Simulation summary

Crystal	Space group	Theory	Conduction-band effective mass [m_0]
scandium indium gallium oxide Sc2InGaO6	R3, No. 146	GGA-PBE	0.43